Task: estimate the HSE06+D3 result for Al4S4BrClI2 (#1).
Answer: cell volume per atom 30 Å3/atom